DFT results

formula; symmetry; system; theory; remark; result
h-boron nitride; P6₃/mmc; complex of a Mg atom occupying a B lattice site and a B antisite on the N site, at the measured lattice, charge +3, atom: Mg with 3 N at 2.11 to 2.19 Å and 4 B at 2.36 to 2.57 Å, part of the defect; r2SCAN ΔSCF; "such values missed their lab check, which had only other elements; the frozen core may make Mg's shifts 10 to 20% too large"; "ΔE_B(Mg 2p) relative to Mg_B (q = -1) 7.16 eV; Mg 2p BE shift due to initial-state effects, relative to the Mg-on-B defect at q = -1 7.25 eV; core-hole screening contribution to the Mg 2p binding-energy shift with respect to substitutional Mg_B with charge -1 -0.09 eV"
indium(III) arsenide; F4̄3m; under hydrostatic tension; r²SCAN; -; "engineering volume strain ε_V at a direction-averaged linear strain of 0.8% 2.4 %; engineering volume strain ε_V at a direction-averaged linear strain of 2% 6.1 %; engineering volume strain ε_V at a direction-averaged linear strain of 4% 12.5 %; engineering volume strain ε_V at a direction-averaged linear strain of 6% 19.1 %; engineering volume strain ε_V at a direction-averaged linear strain of 8% 26.0 %; engineering volume strain ε_V at a direction-averaged linear strain of 10% 33.1 %"